{"compound": "Ca2CdSe3", "space_group": "Cc", "method": "r2SCAN+rVV10", "energy of formation [eV per atom]": -1.55}
{"compound": "TaReSi", "space_group": "P6̄2m, No. 189", "method": "r2SCAN+rVV10", "energy of formation [eV per atom]": -0.53}
{"compound": "Ta₃Ru₄Cu", "space_group": "Im3̄m, No. 229", "method": "DFT (r2SCAN)", "energy of formation [eV per atom]": -0.34}
{"compound": "Cu₃Ag", "space_group": "P4/nmm, No. 129", "method": "DFT (r2SCAN)", "energy of formation [eV per atom]": 0.06}